Computed values

At the HSE06 level, trigonal Na4Ti5O12 shows a computed band-gap energy of 4.21 eV.